At the HSE06 level, the (010) facet of Sr3Au4Al2 (space group C2/m) (9.1 Å film) shows a theoretical band gap of 0.0 eV.